DFT results

ScHf2Pt9 [P4/mmm] by r²SCAN → calculated band gap with spin-orbit coupling 0.00 eV
BaTiS3 (barium titanium sulfide) [Cc, monoclinic] by r²SCAN → elastic constant (C44) 8.8 GPa, elastic constant (C55) 11.3 GPa, elastic constant (C66) 25.1 GPa, elastic constant (C15) 7.1 GPa, elastic constant (C25) 5.2 GPa, elastic constant (C35) 11.4 GPa
Ca3Fe3N5 [P-1] by r²SCAN → magnetic moment 0.0 μB per atom
Tl2RhNp3O12 [P1] by r2SCAN shifted to the HSE06 gap → refractive index at 589 nm (at 37° from c) 1.95, refractive index at 589 nm (at 24° from b) 2.26, refractive index at 589 nm (at 32° from a) 2.58